diamond cubic silicon (Fd3̄m, No. 227), Cl on a lattice site, +2 charge state, S = 1/2, near-C2v symmetry | PBEsol on HSE06 geometries (remark: another electronic state than HSE06's) | net spin magnetization summed over all Cl sites: 0.02 electrons | net spin magnetization summed over all Si sites: 0.98 electrons